Calculated properties

| formula | theory | ΔH_f [eV atom⁻¹] |
|---|---|---|
| Ruddlesden–Popper Zr2Ba3O7 | r²SCAN | -3.5 |